DFT results

In3Ga2AlSb6 (space group Cm); MACE-MPA-0 (machine-learned potential); θ_D from the mean sound velocity 208.6 K
GaB2N2P (space group P3m1), on the lattice of AlB2N2P; DFT-PBE; θ_D from the mean sound velocity 865.7 K
NiCu2Li (space group P4/mmm); DFT (LDA); θ_D from the mean sound velocity 402.0 K
Pt5S4 (space group P21/c); GFN1-xTB (tight binding); θ_D from the mean sound velocity 244.3 K
SnSi5Ge6 (space group Pmm2); PET-OMat-S (machine-learned potential); θ_D from the mean sound velocity 388.2 K
ordered CdS0.4Se0.2Te0.4 (space group I-4m2); DFT-PBE; θ_D from the mean sound velocity 181.3 K
ordered Sn0.375Si0.625 (space group Pmm2); DFT-PBEsol; θ_D from the mean sound velocity 337.2 K
CaGa2Se4 (space group I-4); PW91; θ_D from the mean sound velocity 192.2 K
Co3Pt (space group Pm-3m); DFT-PBEsol; θ_D from the mean sound velocity 427.8 K
SrAl2ZrO6 (space group P4/mmm); DFT-PBE; θ_D from the mean sound velocity 754.8 K
Be3MgO4 (space group Pm); DFT-PBEsol; θ_D from the mean sound velocity 910.2 K
hexagonal diamond Si (space group P63/mmc); r2SCAN+rVV10 (remark: doubtful); θ_D from the mean sound velocity 652.2 K; vs lab value: Si (Fd-3m): Debye temperature = 625 K (approximate value)
NbMo2N3 (space group P63/mmc); PET-MAD-S 1.6 (machine-learned potential); θ_D from the mean sound velocity 690.8 K
ordered Hf0.5Zr0.5S2 (space group P21/m); DFT-PBEsol; θ_D from the mean sound velocity 332.8 K
orthorhombic PdS2 (space group Pbca); rVV10; θ_D from the mean sound velocity 271.2 K
ordered Sn1.5Ge1.5N4 (space group R-3m); r2SCAN+D3(BJ)-ATM; θ_D from the mean sound velocity 656.1 K